First-principles data

compound	symmetry	case	theory	remark	result
intermetallic FeCoGa2	C2/m	-	SOGGA11	-	atomic volume 13 Å3/atom
Al2B3N5	Imm2	+1% biaxial strain in the (001) plane	B1WC	-	calculated band gap 4.4 eV
scandium cobalt carbide (ScCoC2)	P4/nmm	-	r2SCAN	-	electronic density of states near the Fermi level (within about 0.2 eV) 0.136 states/eV per atom
Nb3Mo2WRu3Ni3	P-1	-	SevenNet-l3i5 (machine-learned potential)	-	formation energy from the elements -0.1 eV per atom
HfTi2Ru3Al6	Imm2	-	r2SCAN	-	formation energy from the elements -0.6 eV per atom
CaTa2O6	P4/mmm	-	MS2	doubtful	hole effective mass mh* harmonically averaged over directions 1.491 m_0
CsLiSnBr4Cl2	C2	-	HSE03	-	calculated minimum vertical band gap 3.193 eV
intermetallic HfPd4Au	F-43m	-	vdW-DF-C09	-	electronic density of states near the Fermi level (within about 0.2 eV) 0.413 states/eV per atom
intermetallic WRu2Zn	Fm-3m	-	r2SCAN	without LO-TO splitting	highest-frequency Γ mode without LO–TO splitting 249 1/cm
ScPOTeSe2	P1	-	r2SCAN	-	formation energy from the elements -1.1 eV per atom
intermetallic TiNbWAl9	Fmm2	-	PET-OMAD-S (machine-learned potential)	-	G_VRH 86.58 GPa; Young's modulus E in the Hill approximation 210.5 GPa; Poisson's ratio (Hill) 0.216; longitudinal sound velocity vl (polycrystalline) 6.812 km/s; aggregate shear-wave velocity VS 4.100 km/s; elastic-constant Debye temperature TD 544.4 K
TaNiCo2Cu2	Imm2	-	MACE-MPA-0 (machine-learned potential)	-	bulk modulus B 216 GPa
intermetallic Ru3Pt2Ni	P4/mmm	+1.5% (100) biaxial strain, out-of-plane dimension fixed	PBEsol	-	softest optical mode frequency at q = 0 (negative if unstable) 82.98 1/cm
intermetallic La2CoGa	R3m	-	r2SCAN+rVV10	doubtful: the average over energy may be far from the value at the Fermi level itself, and can even change the other way	electronic density of states near the Fermi level (within about 0.2 eV) 0.669 states/eV per atom
InGa2AlSb4	Amm2	-	PET-OMat-S (machine-learned potential)	without LO-TO splitting	highest-frequency Γ mode without LO–TO splitting 297 1/cm
molybdenum germanide (MoGe)	Pm-3m	-	HSE06	without LO-TO splitting	highest-frequency Γ mode without LO–TO splitting 197 1/cm
cubic inverse perovskite Ba3SnN	-	-	LAK	-	electronic density of states near the Fermi level (within about 0.2 eV) 1.483 states/eV per atom
intermetallic AgSn4	Ccce	-	optB88-vdW	doubtful: it includes the strain energy of another functional's geometry	formation energy from the elements 0.1 eV per atom
magnesium copper zinc oxide (MgCu2Zn2O5)	R3m	-	r2SCAN	-	formation energy from the elements -1.4 eV per atom
beryllium cadmium selenide (BeCdSe2)	P-4m2	-	r2SCAN	-	theoretical density 5.150 g cm⁻³; avg. NN distance rNN 2.374 Å; average distance between Be and its 4 nearest neighbours 2.290 Å; average distance between Cd and its 4 nearest neighbours 2.626 Å
Ga2TeS4	C2/m	-	HSE06+D3(BJ)	-	atomic volume 22 Å3/atom
Li2GeN2	I4/mmm	-	LDA	-	hole effective mass mh* harmonically averaged over directions 1.073 m_0
NaBC	P6_3/mmc	-	LAK	-	calculated band gap 1.5 eV
Zn2SiSeS3	P1	-	PET-OMAD-S (machine-learned potential)	-	bulk modulus B 48 GPa
intermetallic MgZr3	I4/mmm	(001) biaxial strain, ε = -0.75%	EAM (force field)	-	atomic volume 22 Å3/atom
Zr3HfCN3	P4mm	-	r2SCAN+SOC	-	formation energy from the elements -1.7 eV per atom
barium calcium chloride (Ba2CaCl6)	P-62m	-	LDA	-	electron band mass 0.56 m_0
lutetium scandium boride (Lu3ScB8)	P6/mmm	-	HSE06	-	calculated band gap 0.0 eV
PbGeS2	R-3m	-	LDA	-	atomic volume 22 Å3/atom
intermetallic NbSn2	I4/mcm	-	r2SCAN	without LO-TO splitting	highest-frequency Γ mode without LO–TO splitting 233 1/cm
aluminum indium oxide (AlInO2)	I4mm	+1% strain applied along the [110] axis	r2SCAN	-	low-frequency dielectric constant 9
intermetallic Pt2Pd2Zn	C2/m	-	r2SCAN+SOC	-	electronic density of states near the Fermi level (within about 0.4 eV) 0.896 states/eV per atom